First-principles data

Formula	Symmetry	Method	Result
CaCr(PO4)2	C2/m	r²SCAN+U	46 component of the elastic stiffness tensor in Voigt notation -9.9 GPa
MgCo4(P2O7)4	P1	r²SCAN+U	44 component of the elastic stiffness tensor in Voigt notation 44.7 GPa; 55 component of the elastic stiffness tensor in Voigt notation 34.1 GPa; 66 component of the elastic stiffness tensor in Voigt notation 27.5 GPa; 14 component of the elastic stiffness tensor in Voigt notation -0.6 GPa; 15 component of the elastic stiffness tensor in Voigt notation -6.7 GPa; 16 component of the elastic stiffness tensor in Voigt notation 13.3 GPa
CaAuAs	P63/mmc	DFT-r2SCAN	11 component of the elastic stiffness tensor in Voigt notation 157 GPa; 12 component of the elastic stiffness tensor in Voigt notation 90.2 GPa; 13 component of the elastic stiffness tensor in Voigt notation 26.1 GPa; 33 component of the elastic stiffness tensor in Voigt notation 83.9 GPa; 44 component of the elastic stiffness tensor in Voigt notation 24.2 GPa
magnesium metavanadate	Amm2	DFT-r2SCAN	11 component of the elastic stiffness tensor in Voigt notation 216 GPa; 12 component of the elastic stiffness tensor in Voigt notation 30.2 GPa; 13 component of the elastic stiffness tensor in Voigt notation 24.3 GPa; 22 component of the elastic stiffness tensor in Voigt notation 137 GPa; 23 component of the elastic stiffness tensor in Voigt notation 51.2 GPa; 33 component of the elastic stiffness tensor in Voigt notation 79.8 GPa
Y5Mg8Cu5	Pmma	DFT-r2SCAN	44 component of the elastic stiffness tensor in Voigt notation 34.8 GPa; 55 component of the elastic stiffness tensor in Voigt notation 25.3 GPa; 66 component of the elastic stiffness tensor in Voigt notation 45.4 GPa
WPdAu	P4/nmm	DFT-r2SCAN	11 component of the elastic stiffness tensor in Voigt notation 375 GPa; 12 component of the elastic stiffness tensor in Voigt notation 106 GPa; 13 component of the elastic stiffness tensor in Voigt notation 163 GPa; 33 component of the elastic stiffness tensor in Voigt notation 236 GPa; 44 component of the elastic stiffness tensor in Voigt notation 37.5 GPa; 66 component of the elastic stiffness tensor in Voigt notation 14.3 GPa
Zr2PdAu	Pmc21	DFT-r2SCAN	11 component of the elastic stiffness tensor in Voigt notation 212 GPa; 12 component of the elastic stiffness tensor in Voigt notation 122 GPa; 13 component of the elastic stiffness tensor in Voigt notation 127 GPa; 22 component of the elastic stiffness tensor in Voigt notation 216 GPa; 23 component of the elastic stiffness tensor in Voigt notation 124 GPa; 33 component of the elastic stiffness tensor in Voigt notation 148 GPa
La2ScNiIr2Sn3	Amm2	DFT-r2SCAN	11 component of the elastic stiffness tensor in Voigt notation 159 GPa; 12 component of the elastic stiffness tensor in Voigt notation 105 GPa; 13 component of the elastic stiffness tensor in Voigt notation 56.1 GPa; 22 component of the elastic stiffness tensor in Voigt notation 127 GPa; 23 component of the elastic stiffness tensor in Voigt notation 85.1 GPa; 33 component of the elastic stiffness tensor in Voigt notation 162 GPa
Zr8Co2C	C2/m	DFT-r2SCAN	46 component of the elastic stiffness tensor in Voigt notation -8.9 GPa
NaNd2RuO6	P21/c	DFT-r2SCAN	11 component of the elastic stiffness tensor in Voigt notation 198 GPa; 12 component of the elastic stiffness tensor in Voigt notation 103 GPa; 13 component of the elastic stiffness tensor in Voigt notation 75.6 GPa; 22 component of the elastic stiffness tensor in Voigt notation 206 GPa; 23 component of the elastic stiffness tensor in Voigt notation 89.2 GPa; 33 component of the elastic stiffness tensor in Voigt notation 197 GPa
AgV4S8	Pm	r²SCAN+rVV10	46 component of the elastic stiffness tensor in Voigt notation -2.9 GPa
ScCoBN	P4/nmm	DFT-r2SCAN	11 component of the elastic stiffness tensor in Voigt notation 346 GPa; 12 component of the elastic stiffness tensor in Voigt notation 168 GPa; 13 component of the elastic stiffness tensor in Voigt notation 145 GPa; 33 component of the elastic stiffness tensor in Voigt notation 448 GPa; 44 component of the elastic stiffness tensor in Voigt notation 129 GPa; 66 component of the elastic stiffness tensor in Voigt notation 155 GPa
MgIn2Bi2	Cm	r²SCAN+rVV10	11 component of the elastic stiffness tensor in Voigt notation 54.3 GPa; 12 component of the elastic stiffness tensor in Voigt notation 33.8 GPa; 13 component of the elastic stiffness tensor in Voigt notation 35.9 GPa; 22 component of the elastic stiffness tensor in Voigt notation 53.4 GPa; 23 component of the elastic stiffness tensor in Voigt notation 26.8 GPa; 33 component of the elastic stiffness tensor in Voigt notation 42.0 GPa
C5H10N2O	Cc	r²SCAN+rVV10	44 component of the elastic stiffness tensor in Voigt notation 7.7 GPa; 55 component of the elastic stiffness tensor in Voigt notation 5.9 GPa; 66 component of the elastic stiffness tensor in Voigt notation 3.6 GPa; 15 component of the elastic stiffness tensor in Voigt notation 5.1 GPa; 25 component of the elastic stiffness tensor in Voigt notation -1.0 GPa; 35 component of the elastic stiffness tensor in Voigt notation 1.2 GPa
Y2ScInO	P4/mmm	DFT-r2SCAN	11 component of the elastic stiffness tensor in Voigt notation 162 GPa; 12 component of the elastic stiffness tensor in Voigt notation 32.1 GPa; 13 component of the elastic stiffness tensor in Voigt notation 67.4 GPa; 33 component of the elastic stiffness tensor in Voigt notation 165 GPa; 44 component of the elastic stiffness tensor in Voigt notation 62.9 GPa; 66 component of the elastic stiffness tensor in Voigt notation 41.6 GPa
YAuSi	P63/mmc	DFT-r2SCAN	11 component of the elastic stiffness tensor in Voigt notation 219 GPa; 12 component of the elastic stiffness tensor in Voigt notation 88.6 GPa; 13 component of the elastic stiffness tensor in Voigt notation 73.3 GPa; 33 component of the elastic stiffness tensor in Voigt notation 114 GPa; 44 component of the elastic stiffness tensor in Voigt notation 49.8 GPa
Bi3IrO7	P-1	DFT-r2SCAN	11 component of the elastic stiffness tensor in Voigt notation 173 GPa; 12 component of the elastic stiffness tensor in Voigt notation 43.3 GPa; 13 component of the elastic stiffness tensor in Voigt notation 64.2 GPa; 22 component of the elastic stiffness tensor in Voigt notation 134 GPa; 23 component of the elastic stiffness tensor in Voigt notation 56.9 GPa; 33 component of the elastic stiffness tensor in Voigt notation 228 GPa
Cu2Zn	Cmmm	DFT-r2SCAN	44 component of the elastic stiffness tensor in Voigt notation 85.7 GPa; 55 component of the elastic stiffness tensor in Voigt notation 87.3 GPa; 66 component of the elastic stiffness tensor in Voigt notation 80.2 GPa
Ba3Ca2Au4	C2/m	DFT-r2SCAN	46 component of the elastic stiffness tensor in Voigt notation 5.0 GPa
MgZrAgAu	F-43m	DFT-r2SCAN	11 component of the elastic stiffness tensor in Voigt notation 142 GPa; 12 component of the elastic stiffness tensor in Voigt notation 101 GPa; 44 component of the elastic stiffness tensor in Voigt notation 58.8 GPa
C13H10BrNO	P-1	r²SCAN+rVV10	44 component of the elastic stiffness tensor in Voigt notation 7.4 GPa; 55 component of the elastic stiffness tensor in Voigt notation 9.0 GPa; 66 component of the elastic stiffness tensor in Voigt notation 8.7 GPa; 14 component of the elastic stiffness tensor in Voigt notation -1.3 GPa; 15 component of the elastic stiffness tensor in Voigt notation -1.1 GPa; 16 component of the elastic stiffness tensor in Voigt notation -0.5 GPa
VCuZn2	P4/mmm	DFT-r2SCAN	11 component of the elastic stiffness tensor in Voigt notation 197 GPa; 12 component of the elastic stiffness tensor in Voigt notation 57.2 GPa; 13 component of the elastic stiffness tensor in Voigt notation 112 GPa; 33 component of the elastic stiffness tensor in Voigt notation 173 GPa; 44 component of the elastic stiffness tensor in Voigt notation 114 GPa; 66 component of the elastic stiffness tensor in Voigt notation 31.7 GPa
Zr2Ga2Al	Fdd2	DFT-r2SCAN	44 component of the elastic stiffness tensor in Voigt notation 77.6 GPa; 55 component of the elastic stiffness tensor in Voigt notation 83.6 GPa; 66 component of the elastic stiffness tensor in Voigt notation 75.5 GPa
Ba2AuS3	Immm	r²SCAN+rVV10	11 component of the elastic stiffness tensor in Voigt notation 71.5 GPa; 12 component of the elastic stiffness tensor in Voigt notation 23.5 GPa; 13 component of the elastic stiffness tensor in Voigt notation 25.7 GPa; 22 component of the elastic stiffness tensor in Voigt notation 125 GPa; 23 component of the elastic stiffness tensor in Voigt notation 27.9 GPa; 33 component of the elastic stiffness tensor in Voigt notation 130 GPa